Computed values

the gas-phase dissociation BH(OH2) → BH + H2O | ωB97M-V//ωB97X-D3(BJ) (remark: not checked against measurements; a structure keeps a stray imaginary mode; the neutral has a lower form) | bond dissociation energy D_0 0.34 eV
gas-phase dissociation SnCp(OH) → Sn(OH) + Cp | CCSD(T)//ωB97X-D3(BJ) (remark: not checked against measurements) | bond dissociation energy D_0 2.75 eV
gas-phase dissociation SiH2Me → SiH2 + CH3 | ωB97M-V//ωB97X-D3(BJ) (remark: not checked against measurements) | bond dissociation energy D_0 2.66 eV
H atom loss from gaseous Si(O)H to form SiO | B2GP-PLYP-D3(BJ)//ωB97X-D3(BJ) (remark: not checked against measurements) | bond dissociation energy D_0 0.90 eV
H atom loss from gaseous BH<sub>2</sub>Br to form BHBr | CCSD(T)//ωB97X-D3(BJ) (remark: not checked against measurements) | bond dissociation energy D_0 4.42 eV
gas-phase dissociation Si(NMe2) → Si + NMe2 | r2SCAN-D4//ωB97X-D3(BJ) (remark: not checked against measurements) | bond dissociation energy D_0 3.80 eV
the gas-phase dissociation CHF2CF2 → C2HF3 + F, parent molecule: 1,1,2,2-tetrafluoroethyl radical | B2GP-PLYP-D3(BJ)//ωB97X-D3(BJ) (remark: not checked against measurements) | bond dissociation energy D_0 2.53 eV
gas-phase dissociation SiF2(NHMe) → SiF2 + NHMe | ωB97M-V//ωB97X-D3(BJ) (remark: not checked against measurements) | bond dissociation energy D_0 2.09 eV
gas-phase dissociation BMe(NH2)2 → B(NH2)2 + CH3 | r2SCAN-D4//ωB97X-D3(BJ) (remark: not checked against measurements) | bond dissociation energy D_0 4.10 eV
the gas-phase dissociation ReOF3 → ReF3 + O | CCSD(T)//ωB97X-D3(BJ) (remark: not checked against measurements) | bond dissociation energy D_0 6.20 eV
F atom loss from gaseous GaF<sub>3</sub>(C<sub>2</sub>H<sub>4</sub>) to form GaF<sub>2</sub>(C<sub>2</sub>H<sub>4</sub>) | PBE0-D3(BJ)//ωB97X-D3(BJ) (remark: not checked against measurements) | bond dissociation energy D_0 4.98 eV
the gas-phase dissociation CF3CHF → CF3 + CHF, parent molecule: 1,2,2,2-tetrafluoroethyl radical | B2GP-PLYP-D3(BJ)//ωB97X-D3(BJ) (remark: not checked against measurements) | bond dissociation energy D_0 3.91 eV